Calculated properties

Crystal	Space group	Method	Remark	Mixing enthalpy with respect to Immm Pb5SSe4 and Immm Pb5STe4 [meV atom⁻¹]
Pb5STe2Se2	Imm2	r²SCAN	doubtful: the cell and its end members may not have kept one structure	17.05